{"compound": "NbTlOF4", "space_group": "C2", "method": "r²SCAN", "remark": "without LO-TO splitting", "top optical phonon [cm-1]": 742}
{"compound": "PdNi3Se6", "space_group": "R3", "system": "neutral Pd-on-Ni antisite (site 3 of 3), 30-atom cell", "method": "r2SCAN+rVV10", "density of states within about 0.4 eV of the Fermi level [states/eV per atom]": 0.542}
{"compound": "Sc5CN4", "space_group": "I4/m", "system": "neutral Sc vacancy (next to 2 C and 4 N), 30-atom cell", "method": "GGA-PBEsol", "density of states within about 0.4 eV of the Fermi level [states/eV per atom]": 0.410}
{"compound": "Al3Cu2CoZrSc2(0 1 0) surface", "space_group": "Amm2", "system": "5.7 Å thick", "method": "PBEsol+DMFT", "largest lasting moment of a d shell in the paramagnet [μB]": 0.107, "largest instantaneous moment of a d shell [μB]": 1.375, "mass enhancement of the quasiparticles": 1.038}